LDA run on ordered Mg0.5Zn0.5Te [P3m1, trigonal] finished: hole effective mass mh* harmonically averaged over directions = 0.274 m_0
LDA run on MgPb4Se3Te2 [Cm, monoclinic] finished: hole effective mass mh* harmonically averaged over directions = 0.197 m_0
LDA run on 4H-SiC [P63mc], -1% biaxial strain in the (11-20) plane finished: hole effective mass mh* harmonically averaged over directions = 0.654 m_0, E(ε) − E(0) = 3.530 meV per atom, mean in-plane normal stress in the tension-positive convention = -5.611 GPa [measured: unstrained SiC (4H, P63mc): hole mass = 1 m_e (density-of-states)]
PBEsol run on AsLi2O12SbSr6 [R-3, rhombohedral], +1.6% biaxial strain in the (11-20) plane, other dimensions held (remark: doubtful) finished: hole effective mass mh* harmonically averaged over directions = 2.168 m_0
r2SCAN run on lanthanum niobate [P-4m2, tetragonal], on the lattice of YNbO4 finished: hole effective mass mh* harmonically averaged over directions = 1.297 m_0
r2SCAN run on ordered TiSi0.5Ge0.5O4 [Imm2, orthorhombic] finished: hole effective mass mh* harmonically averaged over directions = 1.591 m_0
PBE run on arsenous chloride, nanosheet finished: hole effective mass mh* harmonically averaged over directions = 3.179 m_0
RPBE run on GeO8Si2Zr [I-4m2, tetragonal] finished: hole effective mass mh* harmonically averaged over directions = 2.049 m_0
PBE run on hafnium orthosilicate [C2, monoclinic] finished: hole effective mass mh* harmonically averaged over directions = 1.587 m_0
PBE run on AsBa2O6Ta [Fm-3m, cubic] finished: hole effective mass mh* harmonically averaged over directions = 0.338 m_0
PBE run on hafnium germanate [P-4m2, tetragonal] (remark: doubtful) finished: hole effective mass mh* harmonically averaged over directions = 1.697 m_0
PBEsol run on RbSO2F [P21/m], +2% biaxial strain in the (001) plane, other dimensions held (remark: doubtful) finished: hole effective mass mh* harmonically averaged over directions = 4.591 m_0